DFT results

freestanding (100)-oriented rutile TiO2 (P42/mnm) film 8 cation layers thick, adsorbate-free
functional: LDA on r²SCAN+rVV10 geometries
remark: not checked against measurements; these methods wrongly put other TiO2 phases below rutile
energy relative to bulk rutile (P42/mnm): 227.2 meV per cation